Calculated properties

With ωB97M-V//ωB97X-D3(BJ), we obtain for the dissociation of an isolated SnHF2 molecule into SnHF and F⁻ upon capture of a free electron (remark: not checked against measurements) a thermochemical threshold at 0 K of 0.15 eV.
Calculations on the gas-phase dissociative ionization e⁻ + W(OH) → W⁺ + OH + 2 e⁻ with CCSD(T)//ωB97X-D3(BJ) (remark: not checked against measurements; a ground state's spin is unsure) yield a thermochemical threshold at 0 K of 12.12 eV.
With CCSD(T)//ωB97X-D3(BJ), we obtain for the BCl(OH)⁺ + OH⁻ channel in the electron-impact ion-pair dissociation of gas-phase BCl(OH)2 (remark: not checked against measurements) a thermochemical threshold at 0 K of 11.59 eV.
With B2GP-PLYP-D3(BJ)//ωB97X-D3(BJ), we obtain for the gas-phase ion-pair formation e⁻ + GaMe2(O2CH) → GaMe(O2CH)⁺ + CH3⁻ + e⁻ (remark: not checked against measurements) a thermochemical threshold at 0 K of 10.00 eV.
Calculations on dissociative electron ionisation of an isolated CHF2O molecule into COF2⁺, atomic hydrogen and 2 outgoing electrons (parent molecule: difluoromethoxy radical) with ωB97M-V//ωB97X-D3(BJ) (remark: not checked against measurements) yield a thermochemical threshold at 0 K of 13.02 eV.
With ωB97M-V//ωB97X-D3(BJ), we obtain for dissociative electron ionisation of an isolated CuCl2 molecule into CuCl⁺, atomic chlorine and 2 outgoing electrons (remark: not checked against measurements; the double hybrid and the other functionals disagree) a thermochemical threshold at 0 K of 12.58 eV.
With B2GP-PLYP-D3(BJ)//ωB97X-D3(BJ), we obtain for the gas-phase ion-pair formation e⁻ + SbH2(SMe) → SbH2⁺ + SMe⁻ + e⁻ (remark: not checked against measurements) a thermochemical threshold at 0 K of 9.23 eV.
Calculations on the dissociation of an isolated CuFCl molecule into CuCl and F⁻ upon capture of a free electron with CCSD(T)//ωB97X-D3(BJ) (remark: not checked against measurements) yield a thermochemical threshold at 0 K of 0.00 eV.
Calculations on the gas-phase dissociative electron attachment e⁻ + SiMe3Cl → SiMe3 + Cl⁻ with r2SCAN-D4//ωB97X-D3(BJ) (remark: not checked against measurements) yield a thermochemical threshold at 0 K of 1.37 eV.
Calculations on the gas-phase ion-pair formation e⁻ + InF2(OH) → InF(OH)⁺ + F⁻ + e⁻ with ωB97M-V//ωB97X-D3(BJ) (remark: not checked against measurements) yield a thermochemical threshold at 0 K of 9.44 eV.
With r2SCAN-D4//ωB97X-D3(BJ), we obtain for the dissociative (e,2e) ionization of gas-phase LaH2(NH2) to NH2⁺ and neutral LaH2 (remark: not checked against measurements) a thermochemical threshold at 0 K of 15.05 eV.
Calculations on the gas-phase ion-pair formation e⁻ + GeMe3(StBu) → GeMe3⁺ + StBu⁻ + e⁻ with B2GP-PLYP-D3(BJ)//ωB97X-D3(BJ) (remark: not checked against measurements) yield a thermochemical threshold at 0 K of 7.70 eV.